Calculated properties

PET-OMat-S (machine-learned potential) predicts that CoAg in R-3m, No. 166 has a V/N of 14.5 Å^3/atom.